Computed values

- wurtzite AlN (P63mc), B on Al's site next to a vacancy of Al, charge -2, spin 1/2, about C1 symmetry, nucleus: B with 4 N at 1.59 to 1.68 Å, part of the defect, 1.59 Å from the atom with the most spin: HSE06 hybrid DFT nuclear quadrupole coupling constant of ¹¹B 0.39 MHz, EFG asymmetry parameter η 0.82, spin density integrated over the atom's Voronoi cell -0.012 electrons, s-orbital spin population in the atom's PAW sphere -0.005 electrons, l = 1 component of the spin population in the atom's PAW sphere -0.016 electrons
- bare CoSi2(111), ending in a Si-Co-Si trilayer, C atom (in C8H21N2Si; bonded to 3 C and N; C-C 1.52 to 1.53 Å, C-N 1.52 Å) of reacted SiH2(NHtBu)2 (split into C8H21N2Si (on Co and Si) and H (on Co and Si)), coverage 0.91 per nm²: r2SCAN ΔSCF on r2SCAN+rVV10 geometries (remark: not checked against measurements; other products may be lower) core-level C 1s binding-energy shift (relative to C bonded to N and 3 C in gaseous SiH2(NHtBu)2, after adding the adsorbate-free surface's work function) -0.03 eV, initial-state part of the C 1s shift (relative to C bonded to N and 3 C in gaseous SiH2(NHtBu)2, after adding the adsorbate-free surface's work function) 1.76 eV, final-state (screening) part of the C 1s shift (relative to C bonded to N and 3 C in gaseous SiH2(NHtBu)2, after adding the adsorbate-free surface's work function) -1.79 eV
- Ge (Fd-3m) with Si on 0.463% of the Ge sites (2.0×10²⁰ cm⁻³), periodic array of neutral dopants, at the undoped r2SCAN lattice, no spin-orbit coupling, conduction band edge taken at L: LAK on r2SCAN geometries (remark: not checked against measurements) electron–dopant scattering potential (rms matrix element × cell volume) for states 1.11 Å⁻¹ apart and 0.03 eV from the band edge 18 eV Å³
- Nb adatom on free-standing graphene with a divacancy having 4 edge C atoms substituted by O: r2SCAN+rVV10 (remark: not checked against measurements; a trap on the path costs more to leave; leaving the opening costs more) activation energy for penetration of the sheet from the site where it lands 0.28 eV
- amorphous In-Ga-Zn oxide (In:Ga:Zn = 2:1:1), O atom (bonded to 4 In; 3.06 Å from the defect) at an O vacancy (charge 0; the missing O was bonded to 3 In; nearest metals In at 1.7 Å, In at 1.9 Å, In at 2.3 Å, In at 3.1 Å and Ga at 3.3 Å): r2SCAN meta-GGA (remark: such values missed their lab check; a learned potential made the glass) ¹⁷O quadrupolar coupling constant C_Q 2.86 MHz, EFG asymmetry parameter η 0.78
- substitutional La on the Zr site with a paired O vacancy at the 180° domain boundary on the (100) plane in polar Pca2₁ ZrO2, with the tetragonal pattern reversed and the polar layers in register, charge +1, defect at (0, 0, 0) and (0.25, -0.25, 0.25) of the non-polar parent's cell, 3-fold O site, one defect per 51 Å² of wall: HSE06 on r2SCAN+rVV10 geometries (remark: not checked against measurements; uncorrected for its images' field, which can attract the wall) abs(E_domain 1 − E_domain 2) of the defect 0.001 eV
- added Ru atom in a-Al2SiO5, charge +1, Fermi level at mid-gap, mean over cells' lowest sites: HSE06 on r2SCAN geometries (remark: not checked against measurements; a learned potential made the glass) insertion energy relative to an isolated Ru atom -2.32 eV
- MnP-type NiSi, r2SCAN structure, axes b < a < c: LAK Fermi velocity averaged over the Fermi surface 7.47 ×10⁵ m/s
- amorphous multicomponent oxide with In, Ga and Zn cations in a mole ratio of 1:3:6, O atom (bonded to 4 Zn; 3.30 Å from the defect) at an O vacancy holding one H (charge -1; as H on metal; the missing O was bonded to 1 Ga and 3 Zn; nearest metals Ga at 1.8 Å, Zn at 1.9 Å, Zn at 2.2 Å, Zn at 2.6 Å and Zn at 3.3 Å): r2SCAN meta-GGA (remark: such values missed their lab check; a learned potential made the glass; metals trap two of the electrons, and in HSE06 such forms are almost never as stable as charge +1) ¹⁷O quadrupolar coupling constant C_Q -1.46 MHz, EFG asymmetry parameter η 0.68
- bare Ir(111), ordered monolayer of the phosphonic acid C12H27O3P (R-PO(OH)2 → RPO3H* + ½ H2, R = dodecyl), 4.49 molecules per nm², 2 per cell: rev-vdW-DF2 (remark: this kind of calculation missed its lab check; such changes were mostly too negative) work function change upon coating -2.67 eV
- monoclinic HfO2, point defect Ti_i, charge +3, spin 1/2, about C1 symmetry, nucleus: O with 1 Ti at 2.15 Å and 4 Hf at 2.20 to 2.44 Å, 2.15 Å from the atom with the most spin: r2SCAN on HSE06 geometries (remark: in a test radical the isotropic part was over 25% off the all-electron value) ¹⁷O isotropic hyperfine coupling constant -4.60 MHz, ¹⁷O anisotropic hfi parameter (A∥ − a)/2 -4.07 MHz
- InP (F-43m) at 6.25% Sn occupancy of the In site (1.2×10²¹ Sn atoms per cm³), periodic array of neutral dopants, at the undoped r2SCAN+rVV10 lattice, no spin-orbit coupling: r2SCAN meta-GGA (remark: not checked against measurements) height of the Fermi level above the conduction band bottom for rigid-band doping of the pure crystal to the same free-electron density 1.031 eV, D(E_F) for rigid bands of the pure host at matched electron density 7.6e+21 per eV per cm³
- pristine NiAl(110), Cl atom (bonded to Al and 2 Ni of the surface) of reacted SiMeCl3 (split into CH3Cl2Si (on Ni) and Cl (on Al and Ni)), coverage 1.08 per nm²: r2SCAN ΔSCF on r2SCAN+rVV10 geometries (remark: its lab check passed, but had no case like this; other products may be lower) binding energy E_b of the chlorine 2p3/2 level with respect to the Fermi energy after calibration to one experimental line 198.90 eV
- surface-bound BH on the (111) facet of copper, 0.9 nm² cell: r2SCAN+rVV10//rev-vdW-DF2 integral formation energy per adsorbate at 1.1 nm⁻², BH3(g)/H2(g) references -0.39 eV, integral formation energy per adsorbate at 6.7 nm⁻², BH3(g)/H2(g) references -1.17 eV, integral formation energy per adsorbate at 11.1 nm⁻², BH3(g)/H2(g) references -1.16 eV, integral formation energy per adsorbate at 15.5 nm⁻², BH3(g)/H2(g) references -1.08 eV, integral formation energy per adsorbate at 18.9 nm⁻², BH3(g)/H2(g) references -1.03 eV
- Ga vacancy near the interface of Al2O3 on GaN(0001), 6.1 Å into the GaN from interface 1, the Ga face, (0001), of GaN against Al2O3, at a site bonded to 4 N, Fermi level at the VBM of GaN, against α-Ga: HISS (remark: one site in one model; not converged with the cell's size; a hybrid's energy for a metal is a doubtful reference; not checked against measurements) formation energy (q = -3) 14.54 eV
- amorphous In2O3, O atom (neighbours In at 2.12 Å (which has 5 O), In at 2.13 Å (5 O), In at 2.19 Å (6 O), In at 2.26 Å (6 O)), defect-free, quenched sample 4, 1 eV broadening, energy scale calibrated to ZnO's measured peak: LAK with a full core hole on r2SCAN geometries (remark: such values missed their lab check; a learned potential made the glass) rising-edge energy at 0.25 Mb in the O K-edge absorption spectrum 531.82 eV, center of mass of the O K-edge XAS spectrum between 528 and 548 eV 538.14 eV, O K-edge NEXAFS peak position (1st of 3) 533.5 eV, O K-edge absorption peak energy (2nd of 3 peaks) 538.2 eV, energy of the 3rd of 3 absorption maxima at the oxygen K edge 546.0 eV
- gas-phase reaction GaMe2(NHEt) → GaHMe2 + HN=CHMe: ωB97M(2)//PBE0-D3(BJ) (remark: not checked against measurements) enthalpy of activation at 298 K (one step) 150.7 kJ mol⁻¹
- a-InZnO (In:Zn = 1:3), O atom (bonded to 1 In and 2 Zn; 3.11 Å from the defect) at an O vacancy (charge +2; the missing O was bonded to 1 In and 3 Zn; nearest metals Zn at 2.0 Å, Zn at 2.3 Å, In at 2.6 Å, Zn at 2.7 Å and Zn at 3.3 Å): r2SCAN meta-GGA (remark: not checked against measurements; a learned potential made the glass; without the cell's charged background, about 0.2 eV higher per unit of positive charge; with the core hole its sign may differ) initial-state O 1s core-level shift (CLS) from the mean O binding energy in the defect-free film -0.28 eV, O 1s binding energy shift in the initial-state approximation, relative to the same atom without the defect 0.22 eV
- F_O in amorphous In-Ga oxide (In:Ga = 1:2), charge +1, as a fluoride ion, with F bonded to Ga at 1.86 Å, In at 2.15 Å: r2SCAN meta-GGA (remark: a learned potential made the glass) ω_max of the defect (harmonic, host fixed) 529 cm⁻¹, QTAIM charge of that F atom -0.79 e
- InGaZnO4 (P2/m), W on In's site next to a vacancy of Zn, Ga and Zn ordered in rows, charge +2, spin 1/2, on the In site with 6 O at a mean 2.19 Å, about C1 symmetry, nucleus: Ga with 5 O at 1.87 to 2.18 Å, 1.87 Å from the atom with the most spin: r2SCAN on HSE06 geometries (remark: not fully relaxed; the isotropic part lacks core polarization; in a test radical the isotropic part was over 25% off the all-electron value) A_iso(⁶⁹Ga) -102 MHz, axial hyperfine coupling constant b of ⁶⁹Ga (with A∥ = a + 2b) -0.97 MHz
- amorphous Si3N4 with 4.3 NH2 and 4.3 NH per nm², reaction N-H* + MoCl5 → N-MoCl4* + HCl at a full inhibitor layer of methanesulfonic acid (bound by MeSO3H + NH2* → CH3SO3* + NH3; 3.4 per nm²), 1.16 nm² cell: r2SCAN+rVV10 (remark: not checked against measurements; its edge-sharing tetrahedra may be unusually reactive; one patch of a glass that a learned potential made; the slab has a lower form) E(adsorbed products) − E(separated reactants) -0.44 eV, ΔE_r for non-interacting reactants going to non-interacting products -0.08 eV
- Langmuir–Hinshelwood step ZnCl(a) + H(a) → Zn(a) + HCl(a) on the (111) face of Ni: harmonic transition-state theory on rev-vdW-DF2 (remark: this method missed its lab check on barriers; no saddle was found on the path) log10 of the forward rate coefficient in s⁻¹ per surface site at 200 °C, for unit coverages of the reactants -2.2, log10 of the forward rate coefficient in s⁻¹ per surface site at 300 °C, for unit coverages of the reactants 0.9, log10 of the forward rate coefficient in s⁻¹ per surface site at 400 °C, for unit coverages of the reactants 3.1, log10(k_rev/s⁻¹) at 300 °C, per site at unit coverages 12.2
- gas-phase dissociation GaMe(vinyl)⁺ → GaMe + C2H3⁺: ωB97M-V//ωB97X-D3(BJ) (remark: not checked against measurements) dissociation energy at 0 K 4.22 eV
- c-Si, point defect Re_i, net spin 0 μB at charge +1 and 1 μB at charge 0: HSE06 hybrid DFT (remark: such energies were too low in their lab check) classical (Franck-Condon) emission energy for radiative electron capture at charge +1 0.34 eV, vertical optical ionization energy, electron to the conduction band, initial charge state 0 0.39 eV, vertical photoluminescence energy for hole capture at charge 0 0.75 eV, vertical absorption energy for exciting a valence band electron to the defect at charge +1 0.80 eV
- gas-phase reaction InMe2(NEtMe) → InMe(NEtMe) + Me: CCSD(T)//PBE0-D3(BJ) (remark: not checked against measurements) bond dissociation enthalpy, ΔH_298 266.0 kJ mol⁻¹
- H interstitial in a stack of amorphous SiO2 between two TiN(001) electrodes with 1.7 more O per nm², 2.0 Å from the electrode's outer plane at interface 1, 8.6×10¹³ per cm²: r2SCAN meta-GGA (remark: one site in one model; only its sign was checked against measurements) change in n-type Schottky barrier height, ΔSBH_n (positive with rising EWF) 0.26 eV
- HF-mediated Si–O bond scission in the SiO2 model cluster Si(OSiH3)(OH)2-OSiH3 in water, 4 further explicit waters, etchant at 1 mol/L, associative path: r2SCAN-D4/SMD//B3LYP-D4 (remark: this method missed its lab check; the change with temperature is unreliable) log10 of the Eyring rate constant per bond (s⁻¹) at 80 °C and 1 M etchant 3.6
- rhombohedral WCl3 (R-3): optB88-vdW//rev-vdW-DF2 (remark: has imaginary modes; open d shells are described poorly without a U; only collinear orders in a small cell were searched) net magnetic moment per f.u. 0.00 μB, maximum magnetic moment on an individual atom 0.36 μB
- gaseous BH(OEt)⁻, anion of: ethoxohydridoboron: ωB97M-V//ωB97X-D3(BJ) lowest-energy spin multiplicity 1
- pristine TiN(100), reaction Zr(NMe2)4 → C8H23N4Zr* + H* (by C-H scission, on the surface's metal atoms; Zr(NMe2)4 = tetrakis(dimethylamido)zirconium) at a full inhibitor layer of aniline (bound by aniline → C6H6N* + ½ H2; 4.5 per nm²), 1.78 nm² cell: r2SCAN+rVV10 (remark: not checked against measurements) E(adsorbed products) − E(separated reactants) 1.70 eV
- w-GaN:In with In at 8.33% of cation sites, (0001) film at 0% biaxial strain, one quasi-random Ga44In4N48 cell: DFT-LDA (remark: not checked against measurements) static dielectric constant perpendicular to c at fixed strain 10.01, static dielectric constant parallel to c at constant strain, ε_∥^S 11.05
- aq. HO2⁻ oxidation of Si(OH)3-SiH3 (Si-Si bond, Si cluster model), 4 further explicit waters, etchant at 1 mol/L, multistep oxidation: ωB97M-V/SMD//B3LYP-D4 (remark: this method missed its lab check) electronic energy of the pre-reaction complex with respect to the separated reactants -79.1 kJ mol⁻¹, electronic energy change from the separated reactants to the first transition state (forming the Si-O bond) -43.9 kJ mol⁻¹, E_el(adduct intermediate) − E_el(separated reactants) -71.9 kJ mol⁻¹, electronic energy of the second transition state relative to the separated reactants (Si-O forms, Si-Si breaks, O-O breaks and H transfer) -38.0 kJ/mol, electronic energy of the product complex relative to the isolated reactants -625.3 kJ mol⁻¹